According to LAK ΔSCF on r²SCAN geometries, an In atom (neighbours O at 2.04, 2.10, 2.23, 2.29, 2.33 and 2.63 Å; nearest metal Ga at 2.92 Å; 3.8 Å from the defect) at an O vacancy (charge +2; the missing O was bonded to 1 In, 1 Ga and 1 Zn; nearest metals Ga at 1.7 Å, Zn at 2.4 Å, In at 2.9 Å, Zn at 3.1 Å and In at 3.6 Å) in amorphous InGaZnO4 (cooled at 270 K/ps) (remark: not checked against measurements; a learned potential made the glass; the structure isn't a minimum in HSE06; without the cell's charged background, about 0.2 eV higher per unit of positive charge) has a ΔEB(In 3d) with respect to the pristine-film In average of 0.36 eV.

At the PBEsol level, Pca2₁ ZrO₂ with 12.5% Sn on the cation sites (unstressed, disorder represented by a single Zr₂₈Sn₄O₆₄ quasirandom cell) (remark: not checked against measurements) shows a K_VRH of 170 GPa and a Hill shear modulus, GH of 96 GPa.

At the r²SCAN+rVV10 level, a C atom (in C6H20InN3; bonded to 3 H and N; 1.2 Å above the adsorbate-free surface's top heavy atom) of reacted In(NMe2)3 (turned into C6H20InN3 (with H2 from the slab, on O)) on (101) face of alpha-cristobalite SiO₂ carrying 4.9 hydroxyls per square nanometre as single silanols (0.61 nm⁻² coverage) (remark: other products may be lower) shows a distance from C to its nearest bonded H neighbour of 1.09 Å, a largest bond length d(C–H) of 1.10 Å and a bonded C–N distance of 1.47 Å.

According to HSE06, F on O's site next to interstitial H in alpha-Al2O3 (R-3c) (charge -1, spin 1/2, about C1 symmetry, nucleus: Al with 5 O at 1.85 to 2.13 Å, with the most spin) (remark: this charge is never the stable one; the isotropic part lacks core polarization) has an a_iso(²⁷Al) of 959 MHz and a ²⁷Al anisotropic hyperfine constant b (A∥ = a + 2b) of 30.7 MHz.

According to scalar-relativistic r²SCAN, an isolated neutral Pt–Pt atom pair (lowest-lying state found, unrestricted orbitals) has a ⟨S²⟩ value at R = 0.45 Å of 2.01, a ⟨S²⟩ value at R = 0.5 Å of 0.00, a ⟨S²⟩ value at R = 0.6 Å of 0.77, a ⟨S²⟩ value at R = 0.7 Å of 0.88, a ⟨S²⟩ value at R = 0.8 Å of 2.01 and a ⟨S²⟩ value at R = 0.9 Å of 2.01.

At the rev-vdW-DF2 level, CH2 adsorbed on Ru/Si-terminated CsCl-type RuSi(110) shows a shortest C-Si distance (adsorbate C, surface Si) of 1.85 Å, a shortest C-Ru distance (adsorbate C, surface Ru) of 2.18 Å, a shortest H-Ru distance (adsorbate H, surface Ru) of 1.94 Å and a longest C–H bond in the adsorbed species of 1.16 Å.

According to r²SCAN, a substitutional Rh impurity at the Hf site in monoclinic HfO₂ (P2₁/c, No. 14) (charge -3, atom: Rh with 4 O at 1.99 to 2.10 Å and 1 Hf at 2.70 Å, part of the defect) has a ground-state partial charge on rhodium from Bader analysis of 0.61 e.

According to PBEsol on rescaled r²SCAN geometries, the Si_Al–F_Al pair (with F off-center) in Al (Fm-3m, No. 225) (108-site supercell, pair separation 4.11 Å, lattice-site separation 2.82 Å, no common host neighbors, F coordinated by 3 Al) (remark: the same calculation in r2SCAN missed its lab check on indium's pairs in Cu and Ag; takes r2SCAN's k-mesh correction, which is too large for this functional; may include binding to the vacancy beside F) has a pair binding energy (positive when binding is favorable) of 0.045 eV.

According to HSE06-D3(BJ)//r²SCAN+rVV10, the etch step *Si + *NH2 + HF(g) → *Si-F + NH3(g) (HF turning NH2 into NH3; once the site has reacted with 2 HF) on bare β-Si3N4(0001) (1.50 nm² cell) (remark: not checked against measurements; the surface is metastable, as it has a lower form) has an E_ads of the reactant (negative if bound) of -0.68 eV.

At the HSE06 ΔSCF on r²SCAN+rVV10 geometries level, a surface Sn atom (bonded to 4 O and 2 F; 2.1 Å below the surface's top heavy atom; one of 6 alike) of fluorinated rutile-type SnO₂(110) with 4.7 F/nm² in on-top sites and 4.7 F/nm² in bridge sites (remark: its lab check passed, but had no case like this; its calibration, in a metal, may not carry over) shows a Sn 3d5/2 BE (vs. E_vac, one-point calibration to experiment) of 495.59 eV.

According to LDA, Pca2₁ HfO₂ with Y on 6.25% and Nb on 6.25% of the cation sites (Hf₂₈Y₂Nb₂O₆₄ SQS (one configuration), (001) film, in-plane strain 0% biaxial, single domain, long axis labelled 1, polarization axis labelled 3 with its sense taken from the fluorite parent) (remark: not checked against measurements) has a piezoelectric charge constant d33,f of a clamped film, perpendicular to the film plane of -3.90 pm/V.

According to transition-state theory on r²SCAN+rVV10, the reaction [C4H9O3P]H* + RuCp2 → [C4H9O3P]Ru(C5H5)* + CpH (RuCp2 = bis(cyclopentadienyl)ruthenium) at a full inhibitor layer of butylphosphonic acid (bound by BuPO3H2 → PC4H10O3* + ½ H2; 5.6 per nm²) on clean (100)-oriented TiN surface (in-plane cell area 1.78 nm², pressure of the gas 10 Pa) (remark: not checked against measurements; from a constrained structure, not a true saddle; its electronic state is in doubt; the final products' energy is unknown; with estimated vibrations) has a log10(r_net / s⁻¹) per site at 150 °C, competing reactions neglected of -101.7, a log10(r_net / s⁻¹) per site at 250 °C, competing reactions neglected of -82.2 and a log10(r_net / s⁻¹) per site at 350 °C, competing reactions neglected of -68.9.

According to harmonic transition-state theory on r²SCAN+rVV10//rev-vdW-DF2, the surface reaction CH₃C(C)CH_ads → CH₃CC_ads + CH_ads over W(110) (remark: the same calculation in rev-vdW-DF2 missed its lab check on barriers) has a log10 of the forward rate coefficient in s⁻¹ at 200 °C of 8.7, a log10 of the forward rate coefficient in s⁻¹ at 300 °C of 9.4, a log10 of the forward rate coefficient in s⁻¹ at 400 °C of 9.9 and a log10(k_rev/s⁻¹) at 300 °C, per site at unit coverages of -3.5.

According to HSE06 at r²SCAN's lattice, B on Ga's site in wurtzite GaN (P63mc) (charge 0, C3v symmetry, local vibrational mode: the highest of 4, 2-fold degenerate) (remark: may lie within the host's longitudinal optical band) has a vibrational frequency in the harmonic approximation of 776 cm-1.

At the transition-state theory on rev-vdW-DF2//r²SCAN+rVV10 (no better than guessing on published processes) level, the initial uptake of tetrakis(tert-butoxo)hafnium after the inhibitor pyridine (100 Pa; a full layer wherever it stays) on bare Cu(111) as against amorphous HfO₂ with 6.7 × 10¹⁴ OH/cm² (gas-phase precursor at a pressure of 10 Pa) (remark: this method missed its lab check on sticking probabilities; first steps on ideal surfaces, not a film's selectivity; one patch of a glass that a learned potential made; this approach missed its lab check on selectivity; uptake on Cu(111) is rough) shows a log10 of the ratio of the uptake rate on Cu(111) to that on HfO₂ at 150 °C of -5.1.

According to PBE0-D3(BJ)//ωB97X-D3(BJ), gaseous NbOF3 (name: trifluorooxoniobium) (remark: not checked against measurements) has a VIE of 12.96 eV, an adiabatic ionization energy (AIE) of 12.02 eV, an EA_vert of 0.20 eV, an adiabatic electron affinity EA_ad of 1.10 eV and an E(neutral) − E(anion) at the anion's equilibrium geometry of 2.15 eV.